Computed values

We ran r2SCAN on r2SCAN+rVV10 geometries on a surface Ru atom (bonded to H and 9 Ru, and to C of the adsorbate; 1.2 Å below the adsorbate-free surface's top heavy atom) beside intact adsorbed Ru(EtCp)2 on Ru(0001), with a quarter layer of O in hcp hollows (2×2) (coverage 0.99 per nm²) and found that its ground-state QTAIM charge of Ru is 0.06 e and its Bader charge of Ru with the core hole (hole charge included) is -0.23 e.
When a surface Ru atom (bonded to 6 Al and 4 Ru, and to S and O of the adsorbate; 0.1 Å above the adsorbate-free surface's top heavy atom) beside reacted SOCl2 (split into OS (on Al and Ru) and 2 × Cl (on Al and Ru)) on bare RuAl(110) (coverage 1.00 per nm²) is calculated with r2SCAN on r2SCAN+rVV10 geometries (remark: other products may be lower), the ground-state QTAIM charge of Ru is -1.24 e and the Bader charge of Ru with the core hole (hole charge included) is -1.18 e.